Computed values

zinc-blende silicon carbide, vacancy on the C sublattice, +2 charge state, 1 × 10²⁰ defects per cm³, excluding phonon scattering by free carriers | PBEsol (partly with r2SCAN force constants) + T-matrix and Boltzmann transport (remark: the same calculation in r2SCAN missed its lab check on dopants that give free carriers; the defect's scattering is probably a little low; may not be converged in the phonon mesh; from a small supercell, whose images affect the defect strongly; a lower structure may have been missed; this charge state may not be the stable one) | κ_lat at 300 K with boundary scattering (L = 20 nm): 28.6 W/(m·K) | κ_lat at 300 K with boundary scattering (L = 100 nm): 59.0 W/(m·K) | κ_lat at 300 K with boundary scattering (L = 1000 nm): 99.1 W/(m·K)